GaAl<sub>2</sub>P<sub>3</sub> (P3m1, No. 156), (0001)-plane biaxial strain: -3.6%, cell clamped out of plane | vdW-DF-cx | calculated minimum direct energy gap 2.502 eV
Ag2CdSnS4 (I-42m), on the lattice of Ag2ZnSnS4 | sX-LDA | calculated minimum direct energy gap 1.201 eV
SnB<sub>2</sub>TiO<sub>6</sub> (R-3, No. 148), (11-20) plane strained biaxially by -1.6% | HISS | calculated minimum direct energy gap 3.500 eV
W<sub>2</sub>HfMoS<sub>8</sub> (P3m1, No. 156) | GFN1-xTB (tight binding) (remark: doubtful: it relaxed to a cell whose proportions differ from the given one's by over 8%) | calculated minimum direct energy gap 0.533 eV
1T-PtS2 (P-3m1), +3% biaxial strain in the (10-10) plane | DFT-r2SCAN | calculated minimum direct energy gap 1.084 eV
Lu<sub>2</sub>BiAsO<sub>8</sub> (C2, No. 5), lattice parameters set to Lu<sub>2</sub>BiSbO<sub>8</sub> values | DFT-HSE06 | calculated minimum direct energy gap 2.895 eV
VCuSe2 (P63mc) | DFT-HSE06 | calculated minimum direct energy gap 0.744 eV | directional harmonic mean hole mass ⟨1/m<sub>h</sub>*⟩⁻¹ 1.175 m₀
CsSrBiBr<sub>6</sub> (P312, No. 149), (11-20)-plane biaxial strain: +1.6%, cell clamped out of plane | r²SCAN+D4 | calculated minimum direct energy gap 4.080 eV
InAl<sub>3</sub>Ga<sub>3</sub>P<sub>4</sub>Sb<sub>3</sub> (Cm, No. 8), (001) plane strained biaxially by +3% | DFT-HSE06 | calculated minimum direct energy gap 1.026 eV | strain energy 16.82 meV/atom | mean in-plane normal stress in the tension-positive convention 3.551 GPa
GeSi5 (I-4m2), -1% uniaxial strain along [110] | HSE12s | calculated minimum direct energy gap 1.134 eV
Ca2OTe (I-42d) | DFT-r2SCAN | calculated minimum direct energy gap 3.133 eV
wurtzite magnesium selenide (P6<sub>3</sub>mc, No. 186), (11-20) plane strained biaxially by +3.6% | DFT-HSE06 | calculated minimum direct energy gap 3.268 eV [measured: unstrained MgSe (zincblende, F-43m): band gap = 4.0 eV]